Al substituting for Co at the Σ3 (112)[1-10] symmetric tilt grain boundary in fluorite CoSi2, with 2.89 solute atoms per square nanometre | LAK + Landauer transport (remark: the same calculation in r2SCAN missed its lab check on pure metals' clean boundaries; the solute changed the boundary's structure; may not be converged) | specific resistance added to the clean boundary's -0.19 fΩ m² | specific resistance 1.61 fΩ m² | mean electron reflection probability 56.5 % | Landauer conductance per area 0.3511 ×10¹⁵ S/m²
monoclinic ZrO2 (space group P21/c), Ti(Zr) center, charge -2, spin 1, about C1 symmetry, nucleus: Zr with 7 O at 1.98 to 2.32 Å, 3.93 Å from the atom with the most spin | hybrid DFT (HSE06) (remark: hardly checked against measurements for such a metal; the isotropic part is numerically unsure by about 3 MHz; the isotropic part lacks core polarization) | isotropic ⁹¹Zr hyperfine coupling a 1.32 MHz
aqueous [HfF2(OH)4]²⁻, octahedral, singlet | ωB97M-V/SMD//B3LYP-D4 with 12 explicit outer waters | total intrinsic atomic orbital charge on the outer waters -0.63 e
SiO2(101) (α-cristobalite, 4.9 single silanols/nm²), band of the Mo-N stretch of N bonded to C and Mo (mixed with the rock of CH3 bonded to C; C-N stretch of N bonded to C and Mo; one mode per cell) at the reacting site after the step O-H* + Mo(NtBu)2(NMe2)2 → O-Mo(NtBu)2(NMe2)* + HNMe2, lateral cell size 1.6 nm² | DFT (PBEsol) (remark: not checked against measurements; the product may have lower forms) | infrared intensity (per cell, field normal to the surface) 16 km/mol
F atom transfer from adsorbed SiCl2F2 to the Si-terminated Mo5Si3(110) surface, leaving SiCl2F* | harmonic transition-state theory on optB88-vdW//rev-vdW-DF2 (remark: the same calculation in rev-vdW-DF2 missed its lab check on barriers) | log10 of the forward rate constant in s⁻¹ (200 °C) 1.6 | log10 of the forward rate constant in s⁻¹ (300 °C) 3.4 | log10 of the forward rate constant in s⁻¹ (400 °C) 4.6 | log10 of the backward rate constant in s⁻¹ (300 °C, per site at unit coverages) -0.8 | log10 of the reaction probability per collision from the gas (300 °C) -9.2
a-Si3N4 with an areal density of 4.3 per nm² for NH2 and 4.3 per nm² for NH, reaction [C2H3O2]* + Hf(NMe2)4 → NMe2* + [C2H3O2]Hf(NMe2)3 (Hf(NMe2)4 = tetrakis(dimethylamido)hafnium) at a full inhibitor layer of acetic acid (bound by AcOH + NH2* → C2H3O2* + NH3; 4.3 per nm²), lateral cell area: 1.16 nm² | r2SCAN+rVV10 (remark: an unconfirmed saddle; one patch of a glass that a learned potential made; the slab has a lower form) | reacting Hf-O distance at the transition state 3.68 Å | reacting N-Si distance at the transition state 2.91 Å | reacting Hf-N distance at the transition state 2.17 Å | reacting O-Si distance at the transition state 1.79 Å
an O vacancy near the interface of SiO2 on the polar faces of 4H-SiC, 0.7 Å into the amorphous SiO2 from interface 2, the C face, (000-1), of 4H-SiC against SiO2, at a site bonded to 1 C + 1 Si | TASK (remark: one site in one model; the same calculation in HSE06 missed its lab check) | effective correlation energy U (charge 0) 4.29 eV
Si0.5Ge0.5(100)-(2×1), with one F on each dimer atom, etch step H(g) → H (on its neighbour Si), with the surface's Ge-Si parted (the first reaction of H• near the Ge-Si back bond of (*Si)2GeF2; once the site has reacted with 1 F2), at a site where one Si atom starts bonded to Si at 2.35, Ge at 2.39, Ge at 2.39, Ge at 2.40 Å, 1.22 nm² cell | rev-vdW-DF2//r2SCAN+rVV10 (remark: not checked against measurements; one random arrangement of the alloy) | reaction energy (from the separated reactants to the product) -1.22 eV
the hcp Os(0001) / fcc Cu(111) junction, listed from the bottom up, matched at 13:16 surface cells, strained by up to 1.2%, each crystal's close-packed rows turned from the last one's by 14° | DFT (r2SCAN) (remark: this method missed its lab check; an idealized interface) | work of adhesion (between the lower Os and the upper Cu) 3.60 J/m²
bare copper(111), reaction HfCp(NMe2)3 → C11H22HfN3* + H* (by C-H scission; HfCp(NMe2)3 = (cyclopentadienyl)tris(dimethylamido)hafnium) at a full inhibitor layer of butylphosphonic acid (bound by BuPO3H2 → PC4H10O3* + ½ H2; 5.4 per nm²), 1.48 nm² slab cell, gas phase at 10 Pa | transition-state theory on rev-vdW-DF2//r2SCAN+rVV10 (remark: not checked against measurements; a surface atom is drawn up, over an unknown barrier; from a constrained structure, not a true saddle; the inhibitors move aside, over an unknown barrier; with estimated vibrations) | log10 of the rate constant of the reaction from the adsorbed state in s⁻¹ (250 °C) -23.2
In-Ga-O in the amorphous phase (In:Ga at. ratio 1:1), O atom (bonded to 1 In and 2 Ga at 1.84 to 2.19 Å), quenched sample no. 3, free of defects | DFT (r2SCAN) (remark: such values missed their lab check; a learned potential made the glass) | quadrupole coupling C_Q of ¹⁷O 5.01 MHz | field-gradient asymmetry η 0.31
the gas-phase dissociative electron attachment e⁻ + ReOBr → ReBr + O⁻ | B2GP-PLYP-D3(BJ)//ωB97X-D3(BJ) (remark: not checked against measurements; includes a large, rough spin-orbit shift; a ground state's spin is unsure) | thermochemical threshold energy at 0 K 5.69 eV
one Al atom on free-standing monolayer h-BN with a 21.8° tilt boundary of pentagons and heptagons, with B-B bonds, where it lands from above, in a periodic sheet of 96 atoms | HSE06+rVV10 on r2SCAN+rVV10 geometries (remark: the cell has a second, opposite boundary) | highest filled level relative to the vacuum (on the atom's side) -4.18 eV | lowest empty level relative to the vacuum (on the atom's side) -2.70 eV
chlorine interstitial (Cl_i) in a-In-Ga-Zn-O with In:Ga:Zn = 5:1:3, site optimized at q = -1 to chloride, Cl bound to In neighbors at 2.71 Å, 2.76 Å and 2.85 Å, εF at the CBM, Cl chemical potential from ½Cl2 | hybrid DFT (HSE06) (remark: a learned potential made the glass; not checked against measurements; one site in one model) | formation energy (charge -1) -1.06 eV
gas-phase reaction SnH3(OSiMe3) → SnH3 + OSiMe3 | a collision-limit estimate on ωB97M(2)//PBE0-D3(BJ) (remark: not checked against measurements) | log10 of an upper bound on the high-pressure rate constant in s⁻¹ (200 °C) -26.4 | log10 of an upper bound on the high-pressure rate constant in s⁻¹ (300 °C) -18.6 | log10 of an upper bound on the high-pressure rate constant in s⁻¹ (400 °C) -13.2
gas-phase reaction SiPhF3 → SiF3 + Ph | a collision-limit estimate on CCSD(T)//PBE0-D3(BJ) (remark: not checked against measurements) | log10 of an upper bound on the high-pressure rate constant in s⁻¹ (200 °C) -31.7 | log10 of an upper bound on the high-pressure rate constant in s⁻¹ (300 °C) -22.8 | log10 of an upper bound on the high-pressure rate constant in s⁻¹ (400 °C) -16.6
reaction Mo(Cp)* + O* → Mo(cyclo[CCHCHCHCH])* + OH* on Mo(111) | rev-vdW-DF2 (remark: this method missed its lab check) | activation barrier from the separately adsorbed reactants 1.41 eV
gas-phase reaction Fe(C2H4)(CO)4 → Fe(C2H4)(CO)3 + CO | PBE0-D3(BJ) | Fe-C distance to the leaving ligand in the reactant 1.793 Å | total Wiberg-Mayer bond order to the leaving ligand 0.76 | relaxed force constant of the bond that breaks 275 N/m | Bader charge on the leaving ligand in the reactant -0.12 e | electronic dissociation energy to unrelaxed fragments 245 kJ/mol
rutile SnO2, Ti(i) center | r2SCAN with HSE06 band edges (remark: a lower state may be missing; an unsure finite-size correction; such peaks were too low in GaN) | emission peak if radiative (hole capture at charge +3) 1.20 eV
gas-phase dissociative ionization e⁻ + TMDSO → (CH3)2SiHOSiH(CH2)CH3 + H⁺ + 2 e⁻, parent molecule: 1,1,3,3-tetramethyldisiloxane | CCSD(T)//ωB97X-D3(BJ) (remark: not checked against measurements) | thermochemical threshold energy at 0 K 17.91 eV
diffusion of the W self-interstitial in bulk tetragonal WSi2 | DFT (r2SCAN) (remark: this method missed its lab check; a path might leave an antisite behind) | migration barrier 1.65 eV
adsorbate-free AlN(10-10), ordered monolayer of the thiol C8H18S (R-SH → RS* + H*, R = octyl, H* on a surface anion), surface density 3.24 molecules per nm², 1 in each cell | r2SCAN+rVV10 on rev-vdW-DF2 geometries (remark: this kind of calculation missed its lab check; such changes were mostly too negative) | change in work function on coating (the step in the vacuum level, with no band bending) -0.87 eV
clean p(2×2)-reconstructed Si(100) surface with asymmetric dimers, Si2H6 adsorbed, lateral cell area: 1.18 nm² | transition-state theory on r2SCAN+rVV10 | Arrhenius activation energy of molecular desorption (250 °C) 0.54 eV | log10 of the prefactor of molecular desorption in s⁻¹ (250 °C) 15.8 | log10 of the rate constant of molecular desorption in s⁻¹ (150 °C) 9.3 | log10 of the rate constant of molecular desorption in s⁻¹ (250 °C) 10.6 | log10 of the rate constant of molecular desorption in s⁻¹ (350 °C) 11.4 | log10 of the rate constant of molecular desorption in s⁻¹ (450 °C) 12.0
α-Al2O3, N(O)-V(O) complex, ground-state structure at each charge state q | hybrid DFT (HSE06) (remark: not checked against measurements) | change in formation energy at a hydrostatic volume change of -1.5% (charge +1, Fermi level at the valence band top) 114 meV | change in formation energy at a hydrostatic volume change of +1.5% (charge +1, Fermi level at the valence band top) -118 meV | change in formation energy at -2% biaxial strain in the (001) plane (charge +1, Fermi level at the valence band top) 232 meV | change in formation energy at +2% biaxial strain in the (001) plane (charge +1, Fermi level at the valence band top) -92 meV | change in formation energy at -1% strain under uniaxial stress along [100] in the most favourable orientation (charge +1, Fermi level at the valence band top) 21 meV | change in formation energy at +1% strain under uniaxial stress along [100] in the most favourable orientation (charge +1, Fermi level at the valence band top) -51 meV